Simulation summary

| compound | symmetry | case | theory | remark | result |
|---|---|---|---|---|---|
| bare amorphous Al2O3 | - | surface Al atom (bonded to 3 O, and to O of the adsorbate; 0.2 Å below the adsorbate-free surface's top heavy atom) beside intact adsorbed EtOH, coverage 0.90 per nm² | r2SCAN ΔSCF on r2SCAN+rVV10 geometries | one small patch, and a learned potential made the glass; its calibration, in a metal, may not carry over; at best metastable, as a reacted form is lower | core-level Al 2p3/2 binding energy (from the vacuum level of the adsorbate-free surface, calibrated to one measured line) 79.50 eV |
| SiHCl2 on Si-terminated NiSi2(111) with 8.7 Cl atoms per nm² preadsorbed | - | slab area 1.15 × 10⁻¹⁴ cm² per cell | rev-vdW-DF2 | this method missed its lab check on clean surfaces; the surface itself rearranges; an adsorbed state may be short-lived | formation energy (against HCl(g), SiH4(g) and H2(g)) -0.86 eV; change in adsorption energy from the clean surface (positive if weaker) 1.57 eV |
| zinc-blende GaAs | F-43m | Zn on Ga's site next to a vacancy of As, charge +1, spin 1/2, about Cs symmetry, nucleus: As with 4 Ga at 2.45 to 2.46 Å, 6.19 Å from the atom with the most spin | HSE | this charge is never the stable one | net spin on the atom (in its Voronoi cell) 0.012 electrons; net s spin on the atom (in its PAW sphere) 0.001 electrons; net p spin on the atom (in its PAW sphere) 0.006 electrons |
| gaseous TeCl(SMe) | - | name: chloro(methanethiolato)tellurium | G0W0@ωB97X-D3(BJ)//ωB97X-D3(BJ) | not checked against measurements | binding energy of occupied level 2 (counted from the highest, with levels of like energy grouped) 9.8 eV; binding energy of occupied level 3 (counted from the highest, with levels of like energy grouped) 10.8 eV; binding energy of occupied level 4 (counted from the highest, with levels of like energy grouped) 11.9 eV; binding energy of occupied level 5 (counted from the highest, with levels of like energy grouped) 12.2 eV; binding energy of occupied level 6 (counted from the highest, with levels of like energy grouped) 12.8 eV; binding energy of occupied level 7 (counted from the highest, with levels of like energy grouped) 13.7 eV |
| non-crystalline In-Zn oxide of metal composition In:Zn = 5:1 | - | O atom (neighbours In at 2.14 Å (which has 6 O), In at 2.16 Å (5 O), In at 2.16 Å (6 O), In at 2.32 Å (6 O)), quenched structure 1, no defects, broadening of 1 eV, energy axis shifted so the ZnO peak matches experiment | r2SCAN with half a core hole | not checked against measurements; a learned potential made the glass | peak cross-section of the O K-edge absorption (1st of 3 peaks) 1.13 Mb; peak cross-section of the O K-edge absorption (2nd of 3 peaks) 0.78 Mb; peak cross-section of the O K-edge absorption (3rd of 3 peaks) 0.95 Mb |
| the gas-phase dissociative ionization e⁻ + ScCl2(OSiMe3) → ScCl2⁺ + OSiMe3 + 2 e⁻ | - | - | ωB97M-V//ωB97X-D3(BJ) | not checked against measurements | thermochemical threshold energy at 0 K 12.92 eV |
| hydroxylated α-cristobalite SiO2(101) (single silanols, 4.9 OH/nm²) | - | band of the O-H stretch of weakly hydrogen-bonded OH bonded to Si (the higher in wavenumber of 2 such; 3 modes per cell) at the reacting site before the step O-H* + Hf(OiPr)4 → O-Hf(OiPr)3* + iPrOH, computational cell 1.6 nm² in area | GGA-PBEsol | such values missed their lab check in r2SCAN+rVV10 | harmonic wavenumber (intensity-weighted mean) 3588 cm-1 |
| the third intermediate in the aqueous cleavage of the Si-Ge bond of SiH2(GeH3)-GeH3 (a cluster model of SiGe) by F⁻ | - | 1 further explicit water, etchant at 1 mol/L, associative path; at this point: with the bond broken and a new group on the center | ωB97M-V/SMD//B3LYP-D4 | - | intrinsic atomic orbital charge on the central Si 0.93 e; intrinsic atomic orbital charge on the leaving Ge -0.41 e |
| RuAl | Pm-3m | Re migration by the vacancy mechanism, starting from Re on Ru's site and a vacancy of Ru, whose lowest pair has Re moved to Al's site | PBEsol on r2SCAN geometries | not checked against measurements; the host rearranges differently round the pair and the lone vacancy | solute-vacancy binding energy (positive if they attract) 0.09 eV |
| non-crystalline In-Ga oxide of metal composition In:Ga = 2:1 | - | O atom (neighbours Ga at 1.84 Å (which has 3 O), In at 2.09 Å (5 O), In at 2.13 Å (6 O); 3.39 Å from the defect) at an O vacancy holding one H (charge -1; as H on metal; the missing O was bonded to 2 In and 2 Ga; nearest metals In at 1.9 Å, Ga at 1.9 Å, Ga at 2.1 Å, In at 2.6 Å and Ga at 3.5 Å) | LAK on r2SCAN geometries | such values missed their lab check; a learned potential made the glass; metals trap two of the electrons, and in HSE06 such forms are almost never as stable as charge +1 | quadrupole coupling C_Q of ¹⁷O 3.98 MHz; field-gradient asymmetry η 0.06 |
| •N≡Ga3 dangling bond with an added H, near the interface of Si3N4 on polar-face GaN | - | Si3N4/GaN interface 2, nitrogen-polar (000-1) orientation of the GaN, 1.1 Å into the GaN | r²SCAN | one site in one model; a lower structure may be missing; not checked against measurements | passivation reaction energy (negative if exothermic) exchanging atoms with H2 molecules (Fermi level at mid-gap of GaN) -2.21 eV |
| non-crystalline In-Ga oxide of metal composition In:Ga = 3:1 | - | O atom (bonded to 4 In; 2.82 Å from the defect) at an O vacancy (charge 0; the missing O was bonded to 2 In and 1 Ga; nearest metals In at 1.6 Å, Ga at 1.6 Å, In at 2.3 Å, In at 3.2 Å and Ga at 3.5 Å) | r²SCAN | such values missed their lab check; a learned potential made the glass | quadrupole coupling C_Q of ¹⁷O -1.25 MHz; field-gradient asymmetry η 0.70 |
| Se site substituted by CO in free-standing 2D 1T-PtSe2 | - | - | dielectric-dependent range-separated hybrid r2SCAN | an unsure charge correction; such values missed their lab check | transition level above valence band (+2/+1) -0.18 eV; transition level below conduction band (+2/+1) 2.66 eV; transition level relative to the vacuum level (+2/+1) -6.63 eV |
| Zn2SnO4 (P4122) with 6.25% of the Zn sites occupied by Mo (1.5×10²¹ cm⁻³) | - | r2SCAN cell dimensions of the dopant-free crystal, periodic neutral dopants on 6-coordinate sites with O ligands, spin-orbit effects excluded | TASK on r2SCAN geometries | not checked against measurements | Fermi level above the conduction band edge (undoped host with as many electrons in rigid bands) 1.286 eV; density of states at the Fermi level (undoped host with as many electrons in rigid bands) 2.3e+21 per eV per cm³ |
| pristine monoclinic WO3(001) slab after adding 3.7 HBr per nm² as adsorbate | - | removal of one surface atom as H2O(g), periodic surface cell, 1.08 nm² in area | r2SCAN+rVV10 | not checked against measurements; an upper bound | removal energy (at the easiest site found, with any ligands taken from the surface) 2.33 eV |
| amorphous In-Ga-Zn oxide (In:Ga:Zn = 3:1:1) | - | In atom (bonded to 5 O; to 6 O without the defect; 2.58 Å from the defect) at an O vacancy (charge 0; the missing O was bonded to 4 In; nearest metals In at 1.9 Å, In at 2.3 Å, In at 2.6 Å, In at 2.6 Å and In at 2.8 Å) | r²SCAN | such values missed their lab check, which had only other elements; a learned potential made the glass; it may ionize in a larger cell | quadrupole coupling C_Q of ¹¹⁵In -257 MHz; field-gradient asymmetry η 0.63 |
| non-crystalline Ga-Zn oxide of metal composition Ga:Zn = 1:1 | - | O atom (bonded to 2 Ga and 1 Zn; 3.69 Å from the defect) at interstitial H (charge -1; as H on metal; nearest metals Zn at 1.7 Å, Zn at 1.8 Å, Zn at 2.3 Å, Zn at 2.4 Å and Zn at 2.7 Å) | HSE06 on r2SCAN geometries | such values missed their lab check; a learned potential made the glass; usually not the lowest form at this charge; includes a lasting rearrangement of the glass | quadrupole coupling C_Q of ¹⁷O 5.58 MHz |
| wurtzite AlN | P63mc | C on N's site next to a vacancy of Al, net spin 0 μB at charge +2 and 1 μB at charge +1 | HSE06 + one-dimensional multiphonon theory | it has rearranged away from the named sites; the same atoms are lower as another defect; one charge is never the lowest (negative U); an unsure charge correction; such values missed their lab check badly, and real capture can be far faster | direct multiphonon capture cross-section at 300 K (hole capture at charge +1) 1.5e-23 cm²; direct multiphonon capture cross-section at 150 K (hole capture at charge +1) 1.2e-24 cm²; direct multiphonon capture cross-section at 450 K (hole capture at charge +1) 9.3e-23 cm²; direct multiphonon capture coefficient at 300 K (hole capture at charge +1) 1.4e-16 cm³/s; activation energy of the capture cross-section near 300 K (hole capture at charge +1) 0.10 eV |
| SrZrO3 (perovskite, 8 f.u.) with 1 N-for-O and 1 F-for-O substitutions | - | lowest-energy configuration found, zero stress, space group P1 | r2SCAN+rVV10 | not checked against measurements | share of N in the valence band edge 0.48; share of O in the valence band edge 0.38; share of Zr in the valence band edge 0.07; share of Sr in the valence band edge 0.06; share of Zr in the conduction band edge 0.85; share of Sr in the conduction band edge 0.08 |
| substitutional nitrogen (N_O) near the interface in an amorphous HfO2-on-In3GaZn2O8 stack, both layers amorphous | - | 0.5 Å into the amorphous In3GaZn2O8 from interface 1, at a site bonded to 1 Ga + 1 Hf + 1 Zn, Fermi level at the VBM of amorphous In3GaZn2O8, against N2 molecules and O2 molecules | r²SCAN | one site in one model; includes a wider rearrangement of the stack; not converged with the cell's size; not checked against measurements | formation energy (charge +5) 1.63 eV; formation energy (charge +3) 3.14 eV; formation energy (charge +2) 4.03 eV |
| hafnium zirconate | Pc | Sr_Hf–W_Hf pair, polar orthorhombic phase, Hf and Zr in alternate (001) planes, charge 0, atom: O with 1 W at 1.79 Å, 1 Zr at 2.32 Å and 1 Sr at 2.48 Å, 1.8 Å from the defect | PBEsol ΔSCF on r2SCAN geometries | such values missed their lab check | core-level O 1s binding-energy shift (relative to the same site in the perfect crystal) 0.96 eV; core-level O 1s binding-energy shift (relative to the mean over O's sites in the perfect crystal) 0.73 eV |
| gaseous TaF4(NiPr2) | - | name: (diisopropylamido)tetrafluorotantalum | ωB97M-V without VV10//ωB97X-D3(BJ) | not checked against measurements | mean static electronic polarizability 17.9 Å³ |
| β-ZrF4(100) surface | - | reaction Zr* + PEt3(g) → Zr(PEt3)* at a top Zr atom (originally bonded to 6 F), periodic surface cell, 1.54 nm² in area | r2SCAN+rVV10 | not checked against measurements | reaction energy of the ligand's uptake -1.90 eV |
| molybdenum | Im-3m | Ge_Mo at a ⟨100⟩-type edge dislocation, Burgers vector b = ⟨100⟩, ξ = ⟨011⟩, glide on (011), linear defect density of 1 per 8.9 Å | GGA-PBEsol | - | distance from Ge to its nearest atom (at the core) 2.52 Å; Löwdin charge of Ge (at the core) -0.48 e; distance of its best site from the core's centre 1.6 Å; excess Voronoi volume of its best site in the clean core -6.2 % |
| interstitial C at the (101) twin boundary in C54 TiSi2 | - | 2.49 solute atoms per nm², with a the shortest axis and c the longest | r2SCAN + Landauer transport | this method missed its lab check on pure metals' clean boundaries; may not be converged | specific resistance added to the clean boundary's 0.436 fΩ m²; specific resistance 1.42 fΩ m²; mean electron reflection probability 47.7 %; Landauer conductance per area 0.3364 ×10¹⁵ S/m² |
| reaction AlCpI2* → AlCpI* + I* on Al-terminated NiAl(100) | - | - | RPBE//rev-vdW-DF2 | this method puts whole depositions too far uphill; an adsorbate's ring lies on the surface, and has nearly left its metal | reaction energy (each species adsorbed separately) -0.31 eV |
| Ga2O3 | C2/m | cleavage on the (111) plane, β-gallia-type structure, axes b < c < a, β = 104°, cut between atomic planes 1.16 Å apart, with O outermost on both sides | r²SCAN | - | rigid separation energy (at a rigid opening of 1.4 Å) 3.302 J/m²; rigid separation energy (at a rigid opening of 1.9 Å) 3.727 J/m²; rigid separation energy (at a rigid opening of 2.6 Å) 3.969 J/m²; rigid separation energy (at a rigid opening of 3.6 Å) 4.065 J/m²; rigid separation energy (rigidly separated, far apart) 4.093 J/m² |
| non-crystalline InGaZnO4 | - | O atom (bonded to 2 In, 1 Ga and 1 Zn; 3.69 Å from the defect) at an O vacancy with one H 4.0 Å away (charge -1; as H on metal; the missing O was bonded to 1 In, 1 Ga and 1 Zn; the metals nearest to the vacant site are Ga at 1.4 Å, In at 1.7 Å, Zn at 2.2 Å, Zn at 3.3 Å and In at 3.5 Å) | LAK on r2SCAN geometries | such values missed their lab check; a learned potential made the glass; metals trap two of the electrons, and in HSE06 such forms are almost never as stable as charge +1 | quadrupole coupling C_Q of ¹⁷O -2.37 MHz |
| [Zr(C4H5NO4)(OH)2(H2O)2] in water | - | pentagonal bipyramidal, singlet, ligand bound by 1 amine N and 2 carboxyl O; ligand, in any protonation state: iminodiacetate | B3LYP-D4/C-PCM with no outer waters | - | highest harmonic wavenumber 3832 cm-1 |
| uncovered (111) face of copper | - | C atom (in C8H13Pt; bonded to 3 H and C) of the adsorbed product of the step Pt(MeCp)Me3 → Pt(MeCp)Me2* + Me*, adsorption density 1.14 nm⁻² | r2SCAN on r2SCAN+rVV10 geometries | the product may have lower forms; the hole is probably overscreened in this small cell; a charge-transfer final state, so the main line may lie higher | Bader charge of C (with the core hole, counting its charge) -1.12 e; adsorbate's gain of Bader electrons with the core hole (which overstates the charge transfer) 0.61 |
| orthorhombic germanium(II) selenide | - | point defect Ag_i, Δμ_i = 0 for all elements, relative to the elemental phases | r2SCAN+rVV10 with HSE06 band edges | a lower state may be missing; not checked against measurements | formation energy with Fermi level in mid gap 1.22 eV; most stable charge with Fermi level in mid gap 1 e |
| uncovered (0001) face of ruthenium | - | O atom (bonded to C and Ru, and to Ru of the surface; O-C 1.29 Å, O-Ru 2.12 Å, O-surface Ru 2.30 Å; one of 2 alike) of intact adsorbed Ru(acac)3, adsorption density 0.63 nm⁻² | PBEsol ΔSCF on r2SCAN+rVV10 geometries | not checked against measurements; partly dissociated, with a bond stretched by over 18% | core-level O 1s binding-energy shift (relative to O bonded to 2 H in gaseous H2O, after adding the adsorbate-free surface's work function) -2.63 eV |